With RPBE, we obtain for the (10-1) surface of Li2RuO3 (C2/m) (remark: on (10−1), next to O and Ru) a dissociative adsorption barrier of gas-phase H2 (RPBE) of 0.42 eV, a dissociation barrier of adsorbed H2 (RPBE) of 0.51 eV, an ETS for H2 dissociation in RPBE of 0.42 eV and a final-state energy EFS for H2 dissociation (adjacent fragments, RPBE) of -0.82 eV.
Calculations on a (11-20)-oriented surface of ZnAlSbTe (R3m) with RPBE (remark: on (11−20), nearest to Al) yield a dissociative adsorption barrier of gas-phase H2 (RPBE) of 1.13 eV and an ETS for H2 dissociation in RPBE of 1.13 eV.
With RPBE, we obtain for a (110)-oriented surface of ordered Mg0.5Cd0.5Ag (Fm-3m) (remark: on (110), next to Ag and Mg) a dissociative adsorption barrier of gas-phase H2 (RPBE) of 1.27 eV, an ETS for H2 dissociation in RPBE of 1.27 eV and a final-state energy EFS for H2 dissociation (adjacent fragments, RPBE) of 0.54 eV.
With RPBE, we obtain for a (0001)-oriented surface of MoNiP2 (P6_3/mmc) (remark: on (0001), with the saddle 0.17 eV below the gas) a dissociative adsorption barrier of gas-phase H2 (RPBE) of 0.00 eV.
With RPBE, we obtain for a (001)-oriented surface of TaMoN (P4/nmm) (remark: on (001), next to N and Ta) a dissociative adsorption barrier of gas-phase H2 (RPBE) of 0.80 eV, an ETS for H2 dissociation in RPBE of 0.80 eV and a final-state energy EFS for H2 dissociation (adjacent fragments, RPBE) of 0.66 eV.
With RPBE, we obtain for the (11-20) surface of CuPt-ordered GaAlAs2 (R3m) (remark: on (11−20), next to Al and As) a dissociative adsorption barrier of gas-phase H2 (RPBE) of 0.99 eV, an ETS for H2 dissociation in RPBE of 0.99 eV and a final-state energy EFS for H2 dissociation (adjacent fragments, RPBE) of 0.00 eV.
With RPBE, we obtain for a (010)-oriented surface of Cu2CdSiTeS3 (Cm) (remark: on (010), next to Cu) a dissociative adsorption barrier of gas-phase H2 (RPBE) of 1.066 eV and an ETS for H2 dissociation in RPBE of 1.07 eV.
Calculations on the (010) surface of NiPd2Te2 (Ibam) with RPBE (remark: on (010), next to Pd) yield a dissociative adsorption barrier of gas-phase H2 (RPBE) of 1.69 eV, an ETS for H2 dissociation in RPBE of 1.69 eV and a final-state energy EFS for H2 dissociation (adjacent fragments, RPBE) of 1.60 eV.
With RPBE, we obtain for a (112)-oriented surface of TmPtGa5 (P4/mmm) (remark: on (112), nearest to Pt) a dissociative adsorption barrier of gas-phase H2 (RPBE) of 0.487 eV.
With RPBE, we obtain for a (001)-oriented surface of MgZr4N5 (I4/m) (remark: on (001), next to N and Zr) a dissociative adsorption barrier of gas-phase H2 (RPBE) of 0.76 eV, an ETS for H2 dissociation in RPBE of 0.76 eV and a final-state energy EFS for H2 dissociation (adjacent fragments, RPBE) of 0.59 eV.
Calculations on a (110)-oriented surface of tetragonal WSi2 with RPBE (remark: on (110), nearest to W) yield a dissociative adsorption barrier of gas-phase H2 (RPBE) of 0.043 eV.
Calculations on the (0001) surface of Pt4Ag (R-3m) with RPBE (remark: on the Pt side of (0001), nearest to Pt) yield a dissociative adsorption barrier of gas-phase H2 (RPBE) of 0.18 eV and an ETS for H2 dissociation in RPBE of 0.18 eV.
Calculations on a (010)-oriented surface of Cu2ZnSiTeS3 (Cm) with RPBE (remark: on (010), next to S and Zn) yield a dissociative adsorption barrier of gas-phase H2 (RPBE) of 1.077 eV and an ETS for H2 dissociation in RPBE of 1.08 eV.
With RPBE, we obtain for a (101)-oriented surface of MgPt (P4/mmm) (remark: on (101), nearest to Pt) a dissociative adsorption barrier of gas-phase H2 (RPBE) of 0.37 eV and an ETS for H2 dissociation in RPBE of 0.37 eV.
Calculations on a (103)-oriented surface of TbNi2GeP (I4mm) with RPBE (remark: on the NiGe side of (103), next to Ni) yield a dissociative adsorption barrier of gas-phase H2 (RPBE) of 0.40 eV and an ETS for H2 dissociation in RPBE of 0.40 eV.
Calculations on the (100) surface of rock-salt LaS (Fm-3m) with RPBE (remark: on (100), next to La) yield a dissociative adsorption barrier of gas-phase H2 (RPBE) of 1.323 eV and an ETS for H2 dissociation in RPBE of 1.32 eV.